Simulation summary

compound & space group & method & remark & K/μ & longitudinal elastic wave velocity (vl) [km/s] & transverse wave speed cT [km/s] & average sound speed v_avg [km/s] & Debye temperature TD [K] & minimum phonon thermal conductivity [W m⁻¹ K⁻¹] \\
\hline
rhombohedral Pt6Y2Si & R-3m & DFT-r2SCAN & metallic, and in good metals electrons carry most of the heat & 2.87 & 4.31 & 2.10 & 2.36 & 270 & 0.70 \\